Simulation summary

Formula; Space group; System; Functional; Remark; Isotropic hf interaction constant a of ⁶⁹Ga [MHz]; ⁶⁹Ga anisotropic hyperfine parameter b (A∥ = a + 2b) [MHz]
wurtzite GaN; P63mc; Ga on N's site, charge +3, spin 1/2, about Cs symmetry, nucleus: Ga with 3 N at 1.88 to 1.93 Å and 1 Ga at 2.38 Å, 2.38 Å from the atom with the most spin; HSE06 hybrid DFT; "this charge is never the stable one; the isotropic part lacks core polarization"; 104; 45.6